Compound, Case, Theory, Remark, Result
CHCO adsorbed on Ru(10-11), -, rev-vdW-DF2, -, q_Bader(ads) -0.94 e; work function change upon adsorption at one adsorbate per 0.93 nm² -0.20 eV; highest harmonic vibrational frequency of the adsorbate 2992 cm^-1
MoF6 adsorbed on the Mo(110) surface precovered with 3.6 × 10^14 C2H5/cm², lateral cell area: 1.12 nm², rev-vdW-DF2, "the layer rearranges into a higher form than its reference, and a lower one may exist", q_Bader(ads) -2.15 e; Δφ on adsorption 1.24 eV; highest harmonic vibrational frequency of the adsorbate 576 cm^-1